DFT results

When Ta3Nb3Pt2 (space group R32) is calculated with r2SCAN meta-GGA, the average DOS within approximately ±0.4 eV of the Fermi level is 0.968 states/eV per atom.
When a neutral Nb vacancy (10-fold site) in a sheet of Nb3Se2 (45-atom cell, Nb-rich) is calculated with DFT (PBEsol) (remark: doubtful), the energy of formation is 2.29 eV.
When a neutral N interstitial in Mn-Ir compound MnIr3 (space group I4/mmm, No. 139) (32 atoms per supercell) is calculated with r2SCAN meta-GGA, the average DOS within approximately ±0.4 eV of the Fermi level is 0.821 states/eV per atom, the spin polarization ratio near the Fermi energy is -1.42 %, the net spin magnetization integrated over the cell is 0.901 μ_B and the maximum spin magnetic moment on a single atom is 3.489 μ_B.
When an aragonite CaCO3(001) slab (space group Pnma, No. 62) (7.9 Å thick layer) is calculated with r2SCAN meta-GGA, the ionization energy is 5.27 eV.
When an Al dopant on a Si site in tungsten silicide W2Si (space group Fddd, No. 70) (1-in-12 replacement) is calculated with DFT (PBEsol), the substitution energy is 1.02 eV.
We ran TM on the Ir-Ni compound IrNi (space group I41/amd, No. 141) and found that its average DOS within approximately ±0.2 eV of the Fermi level is 1.111 states/eV per atom and its average electron speed at the Fermi level is 3.392 10⁵ m/s.
We ran DFT (PBEsol) on the Ag-Al-Sn compound Ag21Al2Sn (space group Immm, No. 71) and found that its average bond length from Sn to its 12 closest atoms is 2.922 Å.
When the potassium osmium fluoride KOsF6 (space group R-3m, No. 166) is calculated with r²SCANh, the net magnetization is 0.38 Bohr magnetons per atom.
We ran WC on the (110) face of Au-Sn compound AuSn (space group P4/mmm, No. 123) (19.5 Å thick layer) and found that its average DOS within approximately ±0.2 eV of the Fermi level is 0.412 states/eV per atom.
We ran HSE12 on the (101) face of Ni-Cu-Al compound Ni4CuAl5 (space group P4/mmm, No. 123) (8.5 Å thick layer) and found that its work function φ is 4.39 eV.
When the (100) face of Hf-Ag compound HfAg3 (space group P4/nmm, No. 129) (9.6 Å thick layer) is calculated with HSE06 hybrid DFT (remark: doubtful: it includes the strain energy of another functional's geometry), the surface energy is 1.31 J m-2.
When Pt7Ag (space group Fm-3m) is calculated with HSE06 hybrid DFT, the average DOS within approximately ±0.4 eV of the Fermi level is 0.917 states/eV per atom.